Simulation summary

## α-Al2O3 (space group R-3c, #167), interstitial Na, +1 charge state, 1 × 10²⁰ defects per cm³, excluding scattering by free carriers, isotropic average
PBEsol (partly with r2SCAN force constants) + T-matrix and Boltzmann transport results
remark: the same calculation in r2SCAN missed its lab check on dopants that give free carriers; the defect's scattering is probably a little low
lattice thermal conductivity κL at 300 K with the defect modeled as a massless force-constant perturbation: 31.6 W m⁻¹ K⁻¹